Computed values

Formula & Case & Functional & Remark & ⁷¹Ga NMR quadrupolar coupling parameter C_Q [MHz] \\
\hline
amorphous oxide of In and Ga in the atomic ratio 1:5 & Ga atom (bonded to 4 O; 3.42 Å from the defect) at interstitial H (charge -1; as a hydroxyl; nearest metals Ga at 2.4 Å, In at 2.6 Å, Ga at 2.6 Å, Ga at 2.9 Å and In at 3.2 Å) & HSE06 on r2SCAN geometries & such values missed their lab check; a learned potential made the glass; metals trap two of the electrons, and in HSE06 such forms are almost never as stable as charge +1; includes a lasting rearrangement of the glass & -10.0 \\